Simulation summary

Task: estimate the r2SCAN result for Cu8Ga (301) in I4/mmm, tetragonal.
Answer: surface energy 1.4 J/m2

Q: What does r2SCAN+rVV10 give for ordered MgTe0.25Se0.75 (110) in Pmn21, orthorhombic?
A: The surface energy is 0.6 J/m2.

Q: What does PBEsol give for BaLu2Te4 (111) in Pnma, orthorhombic?
A: The surface energy is 0.6 J/m2.

Q: What does r2SCAN give for the (021) surface of orthorhombic Fe3B in Pnma?
A: The surface energy is 2.7 J/m2.

Task: estimate the r2SCAN result for the (001) surface of orthorhombic Mn2B in Fddd.
Answer: surface energy 2.8 J/m2

Task: estimate the r2SCAN result for the (100) surface of Hf7TiO16 in P1.
Answer: surface energy 1.4 J/m2

Q: What does r2SCAN give for the (0001) facet of Cu3Si (tricopper silicide) in P63/mmc, hexagonal?
A: The surface energy is 1.2 J/m2.

Task: estimate the r2SCAN result for Y5Au2 (312) in C2/c, monoclinic.
Answer: surface energy 1.2 J/m2

Q: What does r2SCAN give for the (01-15) surface of HgCdSeS in R3m (remark: may be polar)?
A: The surface energy is 0.4 J/m2.

Task: estimate the r2SCAN result for L12 MnNi3 (110) in Pm-3m, cubic.
Answer: surface energy 2.5 J/m2

Task: estimate the r2SCAN result for the (10-10) surface of PbSiF6 in R-3m.
Answer: surface energy 0.3 J/m2

Q: What does r2SCAN+rVV10 give for ordered Mg0.25Hg0.25Cd0.5S (102) in I-42m, tetragonal?
A: The surface energy is 0.6 J/m2.

Q: What does r2SCAN give for Ni2GeP (111) in Pbcm, orthorhombic (no spin)?
A: The surface energy is 1.2 J/m2.

Q: What does r2SCAN give for LaPt2Si (001) in Cmcm, orthorhombic?
A: The surface energy is 1.2 J/m2.

Task: estimate the r2SCAN+D4 result for CS2O3F2 (10-13) in P3121, trigonal.
Answer: surface energy 0.1 J/m2

Q: What does r2SCAN give for CaPd3Si2 (11-3) in C2/m, monoclinic?
A: The surface energy is 1.2 J/m2.

Task: estimate the r2SCAN result for FeCo2B (101) in Pnma, orthorhombic.
Answer: surface energy 2.7 J/m2

Q: What does r2SCAN give for the (01-12) surface of AgSn2Te3 in P-3m1?
A: The surface energy is 0.2 J/m2.

Q: What does r2SCAN give for the (121) facet of MnGa2S4 (manganese thiogallate) in I-4, tetragonal?
A: The surface energy is 0.6 J/m2.

Task: estimate the r2SCAN result for the (001) surface of La3Ni2Ge2 in Immm (no spin).
Answer: surface energy 0.6 J/m2

Task: estimate the r2SCAN result for BaSrNBr (10-11) in R3m, rhombohedral.
Answer: surface energy 0.5 J/m2

Q: What does r2SCAN give for the (101) surface of NbNiAl in Imma?
A: The surface energy is 2.5 J/m2.

Task: estimate the r2SCAN+rVV10 result for ordered CuTe0.75S0.25 (012) in Pmn21, orthorhombic.
Answer: surface energy 0.5 J/m2

Q: What does r2SCAN give for BaIn6 (010) in Cmmm, orthorhombic?
A: The surface energy is 0.3 J/m2.